O_i point defect near the interface of a-HfO2 on a-InGa3Zn2O8, 1.0 Å into the amorphous InGa3Zn2O8 from interface 2, bonded to 1 Hf + 1 In + 2 O at charge +2, bonded to 2 Hf + 1 In at charge -2 by r2SCAN meta-GGA (remark: one site in one model; a metastable level in HSE06; the glass itself may hold the carrier; the defect moves or rebonds away from this site; not converged with the cell's size; the same calculation in HSE06 missed its lab check) => transition level above valence band of amorphous InGa3Zn2O8 (-1/-2) 0.74 eV